Computed values

Task: estimate the r2SCAN meta-GGA result for tetragonal InCo2Zr2 [#127].
Answer: largest local moment 1.40 Bohr magnetons, magnetisation μ0M 0.00 T, abs((N_↑ − N_↓)/(N_↑ + N_↓)) at EF 0.00 % and energetic preference for ferromagnetism over the lowest-lying alternative ordering -32 meV per magnetic atom